Simulation summary

[r²SCAN] In on Al's site near the interface of Al2O3 on As-terminated In0.5Ga0.5As(001), 0.4 Å into the amorphous Al2O3 from interface 1, the upper As-terminated (001) face of In0.5Ga0.5As against Al2O3, at a site bonded to 4 O (remark: one site in one model; one charge is only metastable; the glass itself may hold the carrier; includes a wider rearrangement of the stack; not converged with the cell's size; the same calculation in HSE06 missed its lab check): defect transition level (0/-1) above E_V of In0.5Ga0.5As = 0.41 eV, defect transition level (-1/-2) above E_V of In0.5Ga0.5As = -0.03 eV
[r²SCAN] As vacancy near the interface of pseudomorphic In0.5Al0.5As on In0.5Ga0.5As(001), 5.1 Å from interface 1 on the In0.5Al0.5As side, at a site with 2 Al and 2 In nearest neighbours (remark: one site in one model; one charge is only metastable; the defect moves or rebonds away from this site; includes a wider rearrangement of the stack; not converged with the cell's size; the same calculation in HSE06 missed its lab check): defect transition level (-2/-3) above E_V of In0.5Ga0.5As = 0.89 eV